Calculated properties

1. ZrSn2S4Se2 (space group P3m1, No. 156), at 1 gigapascals: B1WC theoretical E_g 1.34 eV
2. K2SnGeTe4 (space group Fmm2, No. 42): r²SCAN theoretical E_g 0.52 eV
3. half-Heusler LuNiSb (space group F-43m), at 4 GPa: HSE06 theoretical E_g 0.38 eV
4. CuRh2Pt (space group I4/mmm, No. 139), cell parameters taken from IrRh2Pt: HSE06 theoretical E_g 0.00 eV
5. α-Bi2SeO5: HSE12+SOC theoretical E_g 4.06 eV
6. In3B4P6As (space group R3m, No. 160): HSE06 theoretical E_g 0.36 eV
7. zinc metasilicate (ZnSiO3) (space group R3c, No. 161): evGW@r²SCAN theoretical E_g 7.11 eV
8. LaYCu2S4 (space group P-3m1, No. 164): M11 theoretical E_g 7.75 eV